{"compound": "NaGeAs", "space_group": "R3m", "method": "vdW-DF", "computed electronic band gap [eV]": 0.19}